DFT results

[r²SCAN+U] cesium vanadium oxide Cs2V4O9 [P42/m], evaluated at temperature T = 300 K: lattice contribution to the thermal conductivity along a within one grain of size 100 nm = 1.6 W m⁻¹ K⁻¹, κL ∥ b (within one 100 nm grain) = 1.6 W m⁻¹ K⁻¹, intragrain lattice thermal conductivity along c for a grain size of 100 nm = 0.59 W m⁻¹ K⁻¹